Simulation summary

DFT (r2SCAN) gives monoclinic Rb$_2$CuVO$_4$ (space group P2$_1$/m, #11) a volume of 19 Å³ per atom. DFT (r2SCAN) gives cubic CaTi$_3$O$_6$ (space group Ia$\bar{3}$, #206) a bulk modulus of 162 GPa. DFT (r2SCAN) predicts that monoclinic Ti$_8$C$_3$N$_2$ (space group C2/m, #12) has an energy of formation of -1.2 eV per atom. r2SCANh predicts that rhombohedral Ba$_2$Sr$_4$V$_3$W$_3$O$_{18}$ (space group R$\bar{3}$, #148) has a computed band gap of 1.1 eV. r2SCAN+rVV10 gives cubic Bi (elemental bismuth) (space group I$\bar{4}$3d, #220) a computed band gap of 0.0 eV. In the lab, Bi (phase not stated) shows a band gap of 0.8 eV (monolayer, planar honeycomb bonded to SiC(0001), topologically nontrivial gap). r2SCAN+rVV10 predicts that LaYHfO5 (space group Pbca) (no spin) has an energy of formation of -3.9 eV per atom. DFT (r2SCAN) gives the (11$\bar{2}$3) rhombohedral BiUO$_4$ surface (space group R$\bar{3}$m, #166) (remark: perhaps lowered by a distortion) a surface energy of 0.8 J/m². DFT (r2SCAN) predicts that the (101) face of triclinic VAsO$_5$ (vanadium(V) oxide arsenate) (space group P1, #1) (remark: may be polar) has a surface energy of 0.5 J/m². r2SCAN+rVV10 gives orthorhombic Mg$_2$Cd$_3$S$_5$ (space group Imm2, #44) a shear modulus of 18 GPa and a Young's modulus of 49 GPa. DFT (r2SCAN) predicts that the (210) cubic V$_2$MoIn surface (space group Fm$\bar{3}$m, #225) has a surface energy of 2.1 J/m². DFT (r2SCAN) predicts that Sc8Ti10N21 (space group C2/m) has a net moment of 0.0 μB per atom. r2SCAN+rVV10 gives monoclinic VOSe (space group C2/m, #12) a volume of 16 Å³ per atom.